We ran optB88-vdW//r²SCAN+rVV10 on the reaction TiI4 → TiI3* + I* on bare Ru(0001) (1.01 nm² cell) (remark: r2SCAN+rVV10 missed its lab check on barriers; a lower path may exist) and found that its ETS relative to the separated reactants is -5.20 eV.

We ran HSE06-D3(BJ)//r²SCAN+rVV10 on the reaction WF6 → WF5* + F* at a full inhibitor layer of acetic acid (bound by AcOH + OH* → C2H3O2* + H2O; 3.4 per nm²) on amorphous SiO₂ surface with an OH density of 4.1 nm⁻² (1.45 nm² cell) (remark: not checked against measurements; one patch of a glass that a learned potential made; the slab has a lower form) and found that its ETS relative to the separated reactants is 0.79 eV, its activation energy from the adsorbed state is 1.24 eV and its TS energy on the inhibited surface relative to that on the uninhibited surface, each at its best site is 0.35 eV.

We ran rev-vdW-DF2//r²SCAN+rVV10 on the reaction MoCl5 → MoCl4* + Cl* at a full inhibitor layer of 2,2,6,6-tetramethyl-3,5-heptanedione (enol) (bound by Hthd → C11H19O2* + ½ H2; 1.3 per nm²), less one molecule per cell, on clean W(110) (1.48 nm² cell) (remark: not checked against measurements; an unconfirmed saddle) and found that its ETS relative to the separated reactants is -6.36 eV and its TS energy on the inhibited surface relative to that on the uninhibited surface, each at its best site is -0.22 eV.

When the reaction [C4H9O3P]H* + MoF6 → [C4H9O3P]MoF5* + HF at a full inhibitor layer of butylphosphonic acid (bound by BuPO3H2 + OH* → PC4H10O3* + H2O; 5.4 per nm²), less one molecule per cell, on amorphous Al₂O₃ surface with an OH density of 7.2 nm⁻² (1.11 nm² cell) is calculated with optB88-vdW//r²SCAN+rVV10 (remark: not checked against measurements; from a constrained structure, not a true saddle; one patch of a glass that a learned potential made; the reference layer relaxed to a lower form; the slab has a lower form), the ETS relative to the separated reactants is -0.31 eV and the activation energy from the adsorbed state is 0.58 eV.

We ran HSE06-D3(BJ)//r²SCAN+rVV10 on the reaction N-H* + MoCl5 → N-MoCl4* + HCl at a full inhibitor layer of pinacolborane (bound by HBpin + H* → BC6H12O2* + H2; 1.7 per nm²), less one molecule per cell, on a-Si₃N₄ with 4.3 NH₂/nm² and 4.3 NH/nm² (1.16 nm² cell) (remark: not checked against measurements; its edge-sharing tetrahedra may be unusually reactive; one patch of a glass that a learned potential made; the slab has a lower form) and found that its ETS relative to the separated reactants is -1.29 eV, its activation energy from the adsorbed state is 0.38 eV, its TS energy on the inhibited surface relative to that on the uninhibited surface, each at its best site is -0.02 eV, its reaction energy from the separated reactants to the adsorbed products is -1.57 eV and its ΔE_rxn (separated reactants → separated products) is -1.15 eV.

When the reaction O-H* + WF6 → O-WF5* + HF on amorphous HfO2 with 6.7 OH per nm² (1.19 nm² cell) is calculated with rev-vdW-DF2//r²SCAN+rVV10 (remark: r2SCAN+rVV10 missed its lab check on barriers; a higher saddle may lie on the way; a lower path may exist; one patch of a glass that a learned potential made), the ETS relative to the separated reactants is -0.95 eV.